First-principles data

At the v2-sregTM level, ordered W1.5Mo0.5SiC3 (P3m1) shows a density of electronic states g(E) within roughly 0.4 eV on either side of the Fermi level of 0.485 states/eV per atom.